Formula	Symmetry	Method	DOS near EF (about ±0.2 eV) [states/eV per atom]
orthorhombic Zr2VW3	Cmmm	DFT (PBEsol)	1.042